First-principles data

Task: estimate the DFT-r2SCAN result for Cs₂BaI₄ [C2/m, monoclinic].
Answer: volume 53.4 Å³ per atom

Task: estimate the DFT-PBEsol result for Sc on the In site in InSb [P3m1, trigonal] (1 of 18 replaced).
Answer: substitution energy -0.52 eV

Task: estimate the DFT-r2SCAN result for the (001) surface plane of Hf₂IrPd [C2/m, monoclinic] (d_slab = 19.9 Å).
Answer: work function 4.27 eV

Task: estimate the DFT-HSE06 result for a neutral O monovacancy (site 1 of 3) in La₆CO₅ [C2/m, monoclinic] (36-atom supercell).
Answer: density of states within about 0.4 eV of the Fermi level 0.316 states/eV per atom

Q: What does HISS+SOC give for the (010) surface of Ga4P3Sb [Cm] (4.0 Å film)?
A: The calculated band gap is 2.56 eV.

Q: What does PET-MAD-S 1.6+D3(BJ) (machine-learned potential) give for a neutral S monovacancy (site 4 of 5) in Cd₆HgS₅Se₂ [R3m, rhombohedral] (relative to the pure elements, supercell of 42 atoms)?
A: The formation energy is 3.17 eV.

Task: estimate the rVV10 result for a sheet of B₇N₄P₃ [Cm, monoclinic] (1-layer).
Answer: electron affinity 3.09 eV

Task: estimate the SCAN result for a sheet of Tl₂ReBr₆ [C2/m, monoclinic] (2L) (remark: not the ground state).
Answer: electron affinity 4.72 eV

Task: estimate the MN15 result for Hf substituting for V in VAl2B2O7 [R32] (1 in 4) (remark: doubtful: the run may have ended in a false, metastable or unconverged electronic or spin state).
Answer: calculated gap between filled and empty levels 0.000 eV

Task: estimate the DFT-HSE06 result for Cr₃MnO₈ [Cm, monoclinic].
Answer: formation energy -1.72 eV per atom

Task: estimate the DFT-r2SCAN result for In on the Au site in Sr₃Au₂ [R-3, rhombohedral] (1 of 12 replaced).
Answer: density of states within about 0.4 eV of the Fermi level 0.701 states/eV per atom

Q: What does DFT-r2SCAN give for Mn on the Cd site (site 4 of 7) in Cd₇SSe₂Te₄ [Cm, monoclinic] (1 of 14 replaced)?
A: The calculated widest gap near the Fermi level is 0.918 eV and the calculated gap between filled and empty levels is 0.918 eV.

Q: What does DFT-PBEsol give for a neutral N monovacancy (site 4 of 8) in InAl₃N₄ [Pm, monoclinic] (relative to the pure elements, supercell of 32 atoms)?
A: The formation energy is 3.37 eV.

Task: estimate the DFT-HSE06 result for Li on the Pb site (site 2 of 5) in Pb₅Sn₂Se₂Te₅ [Cm, monoclinic] (1 of 15 replaced).
Answer: calculated widest gap near the Fermi level 0.795 eV and calculated gap between filled and empty levels 0.000 eV

Task: estimate the SCAN0 result for a neutral Ti monovacancy (site 1 of 3) in Ti₃SiO₈ [Pm, monoclinic] (24-atom supercell).
Answer: net spin moment of the cell 2 μB and largest spin moment on one atom 0.781 μB

Q: What does DFT-PBEsol give for Ta4W5 [P-3m1]?
A: The formation energy is -0.11 eV per atom.